Compound & Space group & Case & Method & Remark & Result \\
\hline
scheelite-type HfGeO$_{4}$ & - & p-type transport & r²SCAN+SOC & - & Seebeck coefficient at 900 K (doping 1e+18 per cm³) 878 μV/K; Seebeck coefficient at 900 K (doping 1e+19 per cm³) 680 μV/K; Seebeck coefficient at 900 K (doping 1e+20 per cm³) 482 μV/K; Seebeck coefficient at 900 K (doping 1e+21 per cm³) 284 μV/K \\
Ga$_{2}$GeSe & I$\bar{4}$2d, #122 & electrons in the conduction band & HSE06+SOC & - & highest power factor over relaxation time (300 K) 9.9 ×10¹⁰ W/(m K² s); highest power factor over relaxation time (600 K) 32 ×10¹⁰ W/(m K² s); highest power factor over relaxation time (900 K) 62 ×10¹⁰ W/(m K² s) \\
Ba2PdH4 & Pnma & - & r2SCAN & without LO-TO splitting & highest zone-center phonon frequency 1343 cm-1 \\
Lu$_{2}$Hf$_{2}$O$_{7}$ & C2/m, #12 & p-type transport & r²SCAN+SOC & - & Seebeck coefficient at 300 K (doping 1e+18 per cm³) 640 μV/K; Seebeck coefficient at 300 K (doping 1e+19 per cm³) 443 μV/K; Seebeck coefficient at 300 K (doping 1e+20 per cm³) 252 μV/K; Seebeck coefficient at 300 K (doping 1e+21 per cm³) 110 μV/K \\
Tl$_{2}$SnO$_{3}$ & Pnma, #62 & - & r²SCAN+SOC & - & undoped Seebeck coefficient with scattering by density of states (900 K) -694 μV/K \\
CsCdAuS2 & Cmme & electrons & r²SCAN+SOC & - & Seebeck coefficient at 300 K (doping 1e+18 per cm³) -469 μV/K; Seebeck coefficient at 300 K (doping 1e+19 per cm³) -276 μV/K; Seebeck coefficient at 300 K (doping 1e+20 per cm³) -109 μV/K; Seebeck coefficient at 300 K (doping 1e+21 per cm³) -28 μV/K \\
Cu3TeS3Cl & R3m & - & r2SCAN & - & electronic permittivity 8.84; ionic permittivity 2.61; refractive index 2.97; birefringence 0.444; reflectance below the gap 0.247; electronic polarisability 27.6 Å³ per formula unit \\
Ce4B2N5 & C2/m & - & r2SCAN & - & net magnetic moment 0.00 μB/atom \\